Calculated properties

Compound, System, Functional, Remark, Result
"near-interfacial V_O defect with one N atom added, a-Al2O3 on a-InGa3Zn2O8", 1.2 Å into the a-Al2O3 from interface 1, TASK, one site in one model; the glass itself may hold the carrier; includes a wider rearrangement of the stack; the same calculation in HSE06 missed its lab check, Fermi level above the amorphous InGa3Zn2O8 VBM at which charge states +3 and +2 have equal formation energy 0.54 eV
the gas-phase ion-pair formation e⁻ + GeMeI3 → GeI3⁻ + CH3⁺ + e⁻, -, ωB97M-V//ωB97X-D3(BJ), not checked against measurements, reaction threshold energy from thermochemistry at 0 K 8.90 eV
clean (100) surface of tungsten, "one impact of a neutral 15 eV He atom, incident along the normal, on a line that passes 1.45 Å from W at the top and 1.70 Å from W at the top, slab at 0 K", r²SCAN molecular dynamics, "one trajectory, not a mean", depth of the lowest point of the He trajectory below the topmost target atom (negative above it) 0.54 Å; shortest distance reached between the projectile and any tungsten atom 1.20 Å; largest kinetic energy acquired by a recoiling W atom of the target 1.18 eV
surface reaction CoH(ads) + H(ads) → Co(ads) + H2(ads) on Co(0001), -, harmonic transition-state theory on optB88-vdW//rev-vdW-DF2, "the same calculation in rev-vdW-DF2 missed its lab check on barriers; probably too high; only an estimate, as no saddle converged", "log₁₀(k1/s⁻¹), forward step, per site with θ = 1 for each adsorbed reactant, T = 200 °C 4.9; log₁₀(k1/s⁻¹), forward step, per site with θ = 1 for each adsorbed reactant, T = 300 °C 6.6; log₁₀(k1/s⁻¹), forward step, per site with θ = 1 for each adsorbed reactant, T = 400 °C 7.8; log10(k_rev/s⁻¹) at 300 °C, per site at unit coverages 10.3"